DFT results

When the surface reaction SiH2I2_ads → SiH2I_ads + I_ads on tetragonal MoSi2(110) terminated by both Mo and Si atoms is calculated with optB88-vdW//rev-vdW-DF2 (remark: the same calculation in rev-vdW-DF2 missed its lab check; it probably has a faster way to split; further bonds break past the saddle), the barrier height from the adsorbed reactant to the transition state is 0.17 eV and the energy of the activated complex relative to the reactant in the gas phase is -2.54 eV.
When NaCl in Fm-3m (in shear on (001) along [110], other stresses relaxed) is calculated with r²SCAN, the normal strain εn across the shear plane at γ = 1.4% is 0.0 %, the normal strain εn across the shear plane at γ = 3.5% is 0.0 %, the normal strain εn across the shear plane at γ = 7% is 0.1 %, the normal strain εn across the shear plane at γ = 10.5% is 0.1 %, the normal strain εn across the shear plane at γ = 14% is 0.3 % and the normal strain εn across the shear plane at γ = 17.5% is 0.4 %.
We ran r²SCAN on an O atom (bonded to 3 In and 1 Zn; 2.57 Å from the defect) at an O vacancy holding one H (charge -1; as H on metal; the missing O was bonded to 2 In and 2 Zn; nearest metals Zn at 1.8 Å, Zn at 1.9 Å, In at 2.1 Å, In at 2.6 Å and Zn at 3.7 Å) in amorphous In-Ga-Zn oxide (In:Ga:Zn = 3:1:1) (remark: such values missed their lab check; a learned potential made the glass; it may ionize in a larger cell; metals trap two of the electrons, and in HSE06 such forms are almost never as stable as charge +1) and found that its ¹⁷O NMR quadrupolar coupling parameter C_Q is 2.07 MHz and its asymmetry ηQ of the quadrupole coupling tensor is 0.49.
When the Hf-Zr pair (Hf_La–Zr_La) in hexagonal lanthanum oxide in P-3m1 (charge +1, spin 1/2, about Cs symmetry, nucleus: La with 7 O at 2.38 to 2.89 Å, 3.49 Å from the atom with the most spin, mean of 2 alike) is calculated with HSE06 (remark: this charge is never the stable one; the isotropic part lacks core polarization), the smallest-magnitude principal value of the ¹³⁹La hyperfine tensor is 14.4 MHz, the principal ¹³⁹La hyperfine coupling of second-largest magnitude is 15.5 MHz and the largest-magnitude principal value of the ¹³⁹La hyperfine tensor is 32.4 MHz.